A 2D form of rhombohedral SnPS3 (#148) (layer count 1) was studied in rev-vdW-DF2, where its electron affinity equals 4.27 eV. Within GGA-PBEsol, the (001) Ruddlesden-Popper Rb3Cd2Cl7 surface (13.1 Å thin film) is found to have an electron affinity of 3.50 eV. the (010) monoclinic RbO2F2 surface (#12) (8.8 Å thin film) was studied in GGA-PBEsol, where its electron affinity equals 5.28 eV. the (110) fluorite-type RaF2 surface (4.5 Å thin film) was studied in r2SCAN+D4+SOC, where its electron affinity equals 0.72 eV. Within HLE17, the (100) orthorhombic BeZn2SSe2 surface (#44) (3.8 Å thin film) is found to have an electron affinity of 3.64 eV. The (11-20) surface of KIrS2 (P-3m1) (3.7 Å film) was studied in MS-PBEl, where its electron affinity equals 2.55 eV. S substituting for O in a sheet of Sr2ZnO2I2 (1 in 8) was studied in HSEsol, where its electron affinity equals 3.24 eV. the (100) orthorhombic Hg3STe2 surface (#44) (8.9 Å thin film) was studied in GGA-PBEsol, where its electron affinity equals 4.40 eV. Within HSE, the (11-20) hexagonal BaCuBi surface (#187) (6.9 Å thin film) is found to have an electron affinity of 3.05 eV. Within HSE, the (100) triclinic Lu4Hf3O12 surface (#2) (12.0 Å thin film) is found to have an electron affinity of 1.56 eV. Within HLE17, the (100) tetragonal Ag2TeI4 surface (#87) (16.0 Å thin film) is found to have an electron affinity of 6.34 eV. Within r²SCAN, the (100) surface of Cu2NiO3 (Pmmn) (3.9 Å film) (remark: not the ground state) is found to have an electron affinity of 4.75 eV. Within HISS, a thin (100)-oriented layer of ordered In0.5Ga0.5N (thickness ≈ 8 Å, indexed as {11-20} in the underlying hexagonal cell, Al substituted for the outermost In) is found to have an electron affinity of 3.82 eV. The (100) surface of Ga2BAs3 (I-4m2) (9.4 Å film) was studied in MS-PBEl, where its electron affinity equals 4.48 eV. Within HSE, a 2D form of monoclinic PbSnS2 (#14) (3-layer-thick film) is found to have an electron affinity of 2.93 eV. Within r²SCAN, the (100) orthorhombic ordered AlP0.5As0.5 surface (#29) (3.4 Å thin film) is found to have an electron affinity of 3.67 eV.